formula	case	method	remark	result
a-HfO2 with an OH site density of 6.7 sites/nm²	reaction O-H* + Hf(NMe2)4 → O-Hf(NMe2)3* + HNMe2 (Hf(NMe2)4 = tetrakis(dimethylamido)hafnium) at a full inhibitor layer of pyrrole (bound by pyrrole + OH* → C4H4N* + H2O; 3.3 per nm²), less one molecule per cell,, slab cell with a surface area of 1.19 nm²	rev-vdW-DF2//r2SCAN+rVV10	not checked against measurements; one patch of a glass that a learned potential made; the top may be a constrained point on the way into the layer	transition-state energy (relative to the separated reactants) -0.74 eV; shift of the transition-state energy by the inhibitor (inhibited less uninhibited surface, each at its best site) 0.93 eV
clean W(110)	reaction Hf(NEtMe)4 → C12H31HfN4* + H* (by C-H scission; Hf(NEtMe)4 = tetrakis(ethylmethylamido)hafnium) at a full inhibitor layer of pyridine (bound by pyridine → C5H4N* + ½ H2; 4.7 per nm²), slab cell with a surface area of 1.48 nm²	optB88-vdW//r2SCAN+rVV10	not checked against measurements; an unconfirmed saddle; the inhibitors move aside, over an unknown barrier	transition-state energy (relative to the separated reactants) 1.30 eV; activation barrier (from the adsorbed state) 2.25 eV; shift of the transition-state energy by the inhibitor (inhibited less uninhibited surface, each at its best site) 4.03 eV
a-SiO2 with an OH site density of 4.1 sites/nm²	reaction O-H* + Hf(NEtMe)4 → O-Hf(NEtMe)3* + HNEtMe (Hf(NEtMe)4 = tetrakis(ethylmethylamido)hafnium) at a full inhibitor layer of trimethoxy(propyl)silane (bound by Si(nPr)(OMe)3 + H* → SiC5H13O2* + CH4O; 2.8 per nm²), less one molecule per cell,, slab cell with a surface area of 1.45 nm²	ωB97M-V//r2SCAN+rVV10	not checked against measurements; from a constrained structure, not a true saddle; one patch of a glass that a learned potential made; the slab has a lower form	transition-state energy (relative to the separated reactants) -1.15 eV
a-Si3N4 with 4.3 NH2/nm² and 4.3 NH/nm²	reaction [C5H7O2]* + Mo(NtBu)2(NMe2)2 → NMe2* + [C5H7O2]Mo(NtBu)2(NMe2) (Mo(NtBu)2(NMe2)2 = bis(tert-butylimido)bis(dimethylamido)molybdenum) at a full inhibitor layer of acetylacetone (enol) (bound by Hacac + NH2* → C5H7O2* + NH3; 3.4 per nm²), slab cell with a surface area of 1.16 nm²	r2SCAN+rVV10	not checked against measurements; from a constrained structure, not a true saddle; its edge-sharing tetrahedra may be unusually reactive; one patch of a glass that a learned potential made; the slab has a lower form	transition-state energy (relative to the separated reactants) 4.70 eV
clean Ru(0001)	reaction Hf(MeCp)2Me(OMe) → C14H19HfO* + H* (by C-H scission; Hf(MeCp)2Me(OMe) = methoxo(methyl)bis(methylcyclopentadienyl)hafnium) at a full inhibitor layer of acetic acid (bound by AcOH → C2H3O2* + ½ H2; 7.6 per nm²), less one molecule per cell,, slab cell with a surface area of 1.57 nm²	rev-vdW-DF2//r2SCAN+rVV10	not checked against measurements	transition-state energy (relative to the separated reactants) 1.57 eV; activation barrier (from the adsorbed state) 2.08 eV; shift of the transition-state energy by the inhibitor (inhibited less uninhibited surface, each at its best site) 3.29 eV
clean Mo(110)	reaction [C6H5N]H* + TaCl5 → [C6H5N]TaCl4* + HCl at a full inhibitor layer of aniline (bound by aniline → C6H6N* + ½ H2; 2.6 per nm²), slab cell with a surface area of 1.54 nm²	optB88-vdW//r2SCAN+rVV10	not checked against measurements	transition-state energy (relative to the separated reactants) 0.01 eV; activation barrier (from the adsorbed state) 1.05 eV; reaction energy (from the separated reactants to the adsorbed products) -0.58 eV; reaction energy (from the separated reactants to the separated products) -0.01 eV
hydroxylated α-Al2O3(0001), with 15.3 bridging OH per nm²	reaction O-H* + Ir(acac)3 → O-Ir(acac)2* + Hacac (first ligand exchange), 1.37 nm² cell	HSE06-D3(BJ)//r2SCAN+rVV10	r2SCAN+rVV10 missed its lab check on barriers; a higher saddle may lie on the way; a structure isn't fully relaxed; crowded by its periodic images	transition-state energy (relative to the separated reactants) 0.22 eV
clean Cu(111)	reaction HfCl4 → HfCl3* + Cl* at a full inhibitor layer of ethanethiol (bound by EtSH → C2H5S* + ½ H2; 6.1 per nm²), slab cell with a surface area of 1.48 nm²	r2SCAN+rVV10	not checked against measurements; from a constrained structure, not a true saddle; includes a rearrangement of the surface; the inhibitors move aside, over an unknown barrier	transition-state energy (relative to the separated reactants) 0.44 eV; activation barrier (from the adsorbed state) 0.76 eV; shift of the transition-state energy by the inhibitor (inhibited less uninhibited surface, each at its best site) 1.55 eV